Computed values

| formula | system | method | remark | result |
|---|---|---|---|---|
| α-cristobalite SiO$_2$(101) slab bearing 4.9 single silanols (≡Si-OH) per square nanometer of surface | band of the C-H stretch of CH bonded to two C and Ru (5 modes per cell) at the reacting site before the step O-Ru(C5H5)(CO)2* + H2O → O-Ru(OH)(CO)2* + CpH (earlier: RuCpEt(CO)2 binds at O-H and loses Et as C2H6), 1.6 nm² surface cell | PBEsol | - | mean length of the stretching bonds 1.091 Å |
| Mo(110) bearing 0.5 ML O at threefold hollow sites in a (2×1) arrangement | band of the symmetric Mo-N stretch of NH2 bonded to two Mo (one mode per cell) at the reacting site after the step NH3 → NH2* + H* (NH3 dissociates at a bond to H), 1.1 nm² surface cell | rev-vdW-DF2 | the product may have lower forms | mean length of the stretching bonds 2.168 Å |
| a-InGaZnO$_4$ with 6.9 surface OH sites per nm² | band of the antisymmetric C-H stretch of CH3 bonded to Al (4 modes per cell) at the reacting site after the step O-H* + AlMe3 → O-AlMe2* + CH4, 1.2 nm² surface cell | rev-vdW-DF2 | one small patch, and a learned potential made the glass; the product may have lower forms | mean length of the stretching bonds 1.105 Å |
| Ge(100)-(2×1) with 0.5 ML SH and 0.5 ML H (one of each on every dimer, SH all on one side of the row) | band of the S-H stretch of weakly hydrogen-bonded SH bonded to Ge (mixed with the S-H stretch of SH bonded to Ge; one mode per cell) at the reacting site before the step S-H* + Hf(NMe2)4 → S-Hf(NMe2)3* + HNMe2, 1.3 nm² surface cell | r2SCAN+rVV10 | - | mean length of the stretching bonds 1.346 Å; Cartesian force constant between the bond's two atoms (along the bond) 24.7 eV/Å²; share of the named motion in the band 50 %; hydrogen-bond length from H to S 2.90 Å |
| clean Si(001)-2×1 | band of the Si-B stretch of BH2 bonded to Si (one mode per cell) at the reacting site after the step BH3(g) → BH2* + H* (at the two atoms of one dimer (bare Si and bare Si)), 2.4 nm² cell | rev-vdW-DF2 | the product may have lower forms | mean length of the stretching bonds 1.948 Å |
| (0001)-oriented α-Al$_2$O$_3$ with a bare surface | band of the symmetric Si-C stretch of CH3 bonded to Si (mixed with the Al-O stretch of O bonded to three Al and Si; one mode per cell) at the reacting site after the step SiMe3(NMe2) → SiMe3* + NMe2*, 1.4 nm² surface cell | r2SCAN+rVV10 | other bonds also changed, which the equation doesn't show; the product may have lower forms | mean length of the stretching bonds 1.863 Å; Cartesian force constant between the bond's two atoms (along the bond) 14.8 eV/Å²; share of the named motion in the band 51 % |
| H-covered In$_{0.5}$Ga$_{0.5}$P(001) (2×2) | band of the antisymmetric C-H stretch of CH3 bonded to Zn (2 modes per cell) at the reacting site after the step Zn(CH3)2(g) + H* → ZnCH3* + CH4(g) (at a surface P atom; with one H on each dimer), 1.3 nm² surface cell | PBEsol | the product may have lower forms | mean length of the stretching bonds 1.102 Å |
| β-Si3N4(0001) with 6.0 NH2 and 6.0 NH per nm² | band of the Mo-C stretch of C bonded to Mo and O (mixed with the torsion of NH2 bonded to Si; the lower in wavenumber of 2 such; one mode per cell) at the reacting site after the step Mo(CO)6 → Mo(CO)5* + CO, 1.5 nm² cell | rev-vdW-DF2 | the product may have lower forms | mean length of the stretching bonds 2.029 Å |
| hydroxylated monoclinic HfO$_2$($\bar{1}$11) slab carrying 2.3 bridging and 2.3 terminal OH groups per square nanometer | band of the Si-O stretch of O bonded to three Hf and Si (mixed with the bend of OH bonded to two Hf; 2 modes per cell) at the reacting site after the step O-H* + Si2Cl6 → O-Si(SiCl3)Cl2* + HCl (SiCl3 = trichlorosilyl), 1.3 nm² surface cell | r2SCAN+rVV10 | the product may have lower forms | mean length of the stretching bonds 1.761 Å; Cartesian force constant between the bond's two atoms (along the bond) 8.9 eV/Å²; share of the named motion in the band 28 % |
| bare Rh(111) surface | band of the Rh-N stretch of NH2 bonded to N and Rh (mixed with the skeletal bend at NH bonded to N and two Rh; one mode per cell) at the reacting site after the step N2H4 → NHNH2* + H* (N2H4 dissociates at a bond to H), 1.0 nm² surface cell | PBEsol | the product may have lower forms | mean length of the stretching bonds 2.097 Å |
| AlN(10-10), with one OH on each top Al and one H on each top N | band of the antisymmetric N-C stretch of CH3 bonded to N (3 modes per cell) at the reacting site after the step O-H* + Hf(NMe2)4 → O-Hf(NMe2)3* + HNMe2, 0.9 nm² cell | r2SCAN+rVV10 | the product may have lower forms | mean length of the stretching bonds 1.447 Å |
| Ir(111) + 1/4 ML O (fcc hollows, 2×2) | band of the antisymmetric C-H stretch of CH3 bonded to Pt (6 modes per cell) at the reacting site after the step Pt(MeCp)Me3 → C9H15Pt* + H* (Pt(MeCp)Me3 dissociates at a C-H bond of the ring's methyl), 1.0 nm² surface cell | r2SCAN+rVV10 | the product may have lower forms | mean length of the stretching bonds 1.092 Å; Cartesian force constant between the bond's two atoms (along the bond) 30.6 eV/Å² |
| bare (110) surface of InAs | band of the antisymmetric C-H stretch of CH3 bonded to Si (6 modes per cell) at the reacting site after the step SiMe3(NMe2) → SiMe3* + NMe2*, 1.6 nm² surface cell | rev-vdW-DF2 | the product may have lower forms | mean length of the stretching bonds 1.103 Å |